Calculated properties

## trigonal Hf4Zr4N (space group P-3m1, no. 164)
PBEsol, fully quasi-harmonic results
mean linear thermal expansion coefficient at 300 K (full QHA, PBEsol): 7.3 10⁻⁶/K

## rhombohedral Cs4ZnP2 (space group R-3m, no. 166), temperature: 300
Boltzmann equation in PET-MAD (on a structure that the potential relaxed and DFT didn't) results
Tr(κL)/3 at 300 K (BTE, ML interatomic potential): 0.60 W/mK
highest principal lattice thermal conductivity at 300 K from the Peierls–Boltzmann equation with a machine-learned force field: 0.60 W/mK
lowest directional lattice thermal conductivity at 300 K from the Boltzmann transport equation with a machine-learning interatomic potential: 0.50 W/mK
κL anisotropy (max/min) at 300 K from the phonon BTE with an ML potential: 1.19
MLIP-BTE average κ_lat at 300 K with no isotope scattering: 0.60 W/mK
avg. phonon linewidth/frequency (300 K, BTE, ML potential): 4.9 %